| Formula | Space group | Case | Functional | Result |
|---|---|---|---|---|
| La4Ni6Au2SiGe7 | I-42m | +2% biaxial strain in the (001) plane, other dimensions held | r2SCAN | mean distance to the nearest neighbour 2.613 Å; shortest distance from Au to its first shell of neighbours 2.586 Å; longest distance from Au to its first shell of neighbours 2.587 Å |
| CdHf | P4/nmm, No. 129 | in the HfAg lattice | PBEsol | mean distance to the nearest neighbour 2.872 Å; mean distance from the Cd site to its 14 nearest neighbours 3.079 Å |
| As5Ga3In3P | R3, No. 146 | uniaxially strained by +1% along [0001], zero transverse strain | r2SCAN | mean distance to the nearest neighbour 2.500 Å; shortest distance from P to its first shell of neighbours 2.443 Å; longest distance from P to its first shell of neighbours 2.598 Å |
| AgK5O2Se | P4/mmm, No. 123 | in the K5AgO2Po lattice | HSE06 | mean distance to the nearest neighbour 2.590 Å; mean distance from the Se site to its 12 nearest neighbours 3.655 Å |
| C5HfNbTa2Zr | Imm2, No. 44 | (001) biaxial strain, ε∥ = +3%, ε⊥ = 0 | r2SCAN | mean distance to the nearest neighbour 2.288 Å; shortest distance from Ta to its first shell of neighbours 2.266 Å; longest distance from Ta to its first shell of neighbours 2.340 Å |
| NbSeSH | R3m | -4.5% uniaxial strain along [11-20], other dimensions held | HSE06+D3 | mean distance to the nearest neighbour 2.184 Å; shortest distance from S to its first shell of neighbours 2.464 Å; longest distance from S to its first shell of neighbours 2.581 Å |
| Al3Cu3Ru4 | Cm, No. 8 | (001) biaxial strain, ε∥ = +1.6%, ε⊥ = 0 | r2SCAN | mean distance to the nearest neighbour 2.578 Å; shortest distance from Ru to its first shell of neighbours 2.579 Å; longest distance from Ru to its first shell of neighbours 2.936 Å |
| O5SbSrV | P-1, No. 2 | (100) biaxial strain, ε∥ = -3%, ε⊥ = 0 | HSE06 | mean distance to the nearest neighbour 1.871 Å; shortest distance from V to its first shell of neighbours 1.655 Å; longest distance from V to its first shell of neighbours 1.741 Å |
| GeNi6Si | P4/mmm, No. 123 | uniaxially strained by +2% along [100], zero transverse strain | r2SCAN | mean distance to the nearest neighbour 2.456 Å; shortest distance from Si to its first shell of neighbours 2.439 Å; longest distance from Si to its first shell of neighbours 2.500 Å |
| SiSn | P63mc, No. 186 | (0001) biaxial strain, ε∥ = +3%, ε⊥ = 0 | r2SCAN | mean distance to the nearest neighbour 2.642 Å; shortest distance from Si to its first shell of neighbours 2.642 Å; longest distance from Si to its first shell of neighbours 2.661 Å |
| Ru13Sn3 | Pm-3m | on the lattice of Fe13Sn3 | PBEsol | mean distance to the nearest neighbour 2.531 Å; mean distance from the Ru site to its first shell of neighbours 2.668 Å |
| Al3Y3AgCuZn | P-6 | on the lattice of Mg3Y3AgCuZn | r2SCAN | mean distance to the nearest neighbour 2.861 Å; mean distance from the Al site to its 12 nearest neighbours 3.126 Å |
| CrF6Li2Na | R-3, No. 148 | in the NaLi2MoF6 lattice | r2SCAN | mean distance to the nearest neighbour 1.969 Å; mean distance from the Cr site to its 6 nearest neighbours 1.929 Å |
| BaCaS4Sr2 | Cmmm, No. 65 | (001) biaxial strain, ε∥ = -3%, ε⊥ = 0 | HSE06 | mean distance to the nearest neighbour 2.892 Å; shortest distance from Ba to its first shell of neighbours 3.048 Å; longest distance from Ba to its first shell of neighbours 3.083 Å |
| Fe3Pd5 | P4/mmm, No. 123 | uniaxially strained by -2.4% along [100], zero transverse strain | PBEsol | mean distance to the nearest neighbour 2.598 Å; shortest distance from Fe to its first shell of neighbours 2.592 Å; longest distance from Fe to its first shell of neighbours 2.702 Å |
| AsBi3S2Te4 | R3m, No. 160 | in the Bi3SbS2Te4 lattice | r²SCAN+D3(BJ) | mean distance to the nearest neighbour 2.948 Å; mean distance from the As site to its 3 nearest neighbours 2.662 Å |
| AgCu | P4/mmm, No. 123 | uniaxially strained by -2.25% along [110], zero transverse strain | r2SCAN | mean distance to the nearest neighbour 2.683 Å; shortest distance from Ag to its first shell of neighbours 2.683 Å; longest distance from Ag to its first shell of neighbours 2.743 Å |
| In2Al2As3Sb | Fmm2 | on the lattice of In2Ga2As3Sb | r2SCAN | mean distance to the nearest neighbour 2.542 Å; mean distance from the Al site to its 4 nearest neighbours 2.532 Å |
| GeHf2 | I4/mcm, No. 140 | uniaxially strained by +3% along [110], zero transverse strain | r2SCAN | mean distance to the nearest neighbour 2.787 Å; shortest distance from Ge to its first shell of neighbours 2.647 Å; longest distance from Ge to its first shell of neighbours 2.877 Å |
| Ag3LaO4 | Pm-3n, No. 223 | in the LaCu3O4 lattice | r2SCAN | mean distance to the nearest neighbour 2.087 Å; mean distance from the Ag site to its 4 nearest neighbours 2.030 Å |
| CuMnO2 | P-1, No. 2 | (001) biaxial strain, ε∥ = +2%, ε⊥ = 0 | r2SCAN | mean distance to the nearest neighbour 1.865 Å; shortest distance from Mn to its first shell of neighbours 1.940 Å; longest distance from Mn to its first shell of neighbours 1.954 Å |
| HfTiSSe3 | Pm | +1.5% shear strain between [010] and [100] | r²SCAN+D3(BJ) | mean distance to the nearest neighbour 2.518 Å; shortest distance from Se to its first shell of neighbours 2.560 Å; longest distance from Se to its first shell of neighbours 2.652 Å |
| BiPTeZn | R-3m, No. 166 | in the YZnPTe lattice | r²SCAN+D3(BJ) | mean distance to the nearest neighbour 2.727 Å; mean distance from the Bi site to its 6 nearest neighbours 3.022 Å |
| Hf2Ir4MgZn | I4/mmm, No. 139 | in the Ir4MgZnAl2 lattice | r2SCAN | mean distance to the nearest neighbour 2.610 Å; mean distance from the Hf site to its 8 nearest neighbours 2.610 Å |
| BaO8V3 | C2/m, No. 12 | (001) biaxial strain, ε∥ = +2%, ε⊥ = 0 | r2SCAN | mean distance to the nearest neighbour 1.815 Å; shortest distance from V to its first shell of neighbours 1.663 Å; longest distance from V to its first shell of neighbours 1.923 Å |
| Bi2O5Pb | Cmc21, No. 36 | in the Bi2GeO5 lattice | r2SCAN | mean distance to the nearest neighbour 2.116 Å; mean distance from the Pb site to its 4 nearest neighbours 2.072 Å |
| Y2Pt2In | P4/mbm | +3% biaxial strain in the (001) plane, other dimensions held | r2SCAN | mean distance to the nearest neighbour 2.963 Å; shortest distance from Y to its first shell of neighbours 2.921 Å; longest distance from Y to its first shell of neighbours 3.018 Å |
| V6C3N | R3 | on the lattice of Ta6C3N | r2SCAN | mean distance to the nearest neighbour 2.144 Å; mean distance from the V site to its 4 nearest neighbours 2.182 Å |
| BiGeSbTe4 | - | nanosheet, isotropic in-plane strain of +2.4% | HSE06 | mean distance to the nearest neighbour 2.945 Å; height between the outermost atoms 10.98 Å; shortest distance from Bi to its first shell of neighbours 3.104 Å; longest distance from Bi to its first shell of neighbours 3.192 Å |
| Nb3ZnIn2 | P4/mmm | on the lattice of Zr3ZnIn2 | PBEsol | mean distance to the nearest neighbour 2.967 Å; mean distance from the Nb site to its 12 nearest neighbours 3.054 Å |
| CdGe2Hg3P8Si2 | C2, No. 5 | in the CdHg3Sn2Si2P8 lattice | r2SCAN | mean distance to the nearest neighbour 2.354 Å; mean distance from the Ge site to its 4 nearest neighbours 2.471 Å |
| AlAsInSb | P4/mmm, No. 123 | in the InGaAsSb lattice | r2SCAN | mean distance to the nearest neighbour 2.846 Å; mean distance from the Al site to its 6 nearest neighbours 2.870 Å |